Simulation summary

At the PBE+D3(BJ) level, orthorhombic TiMo2ReS8 (space group Pmm2) (biaxially strained by +1% in the (010) plane, cell otherwise fixed) shows an average nearest-neighbor distance of 2.396 Å, a shortest Re–neighbor distance in the first coordination shell of 2.390 Å and a longest Re–X distance (X = first-shell neighbor) of 2.395 Å.

According to SevenNet-l3i5 (machine-learned potential), Pb6SeTe5 (space group P-3m1) has a mean atomic volume of 34.5 Å3/atom.